Computed values

| Compound | Symmetry | Theory | Wavenumber of the lowest-lying optical phonon at the Brillouin zone centre (negative if imaginary) [cm^-1] |
|---|---|---|---|
| marcasite-type osmium diphosphide | Pnnm | GGA-PBE | 151.9 |
| SnWO5 (tin tungsten oxide) | I4mm | PET-OMat-S (machine-learned potential) | -148.2 |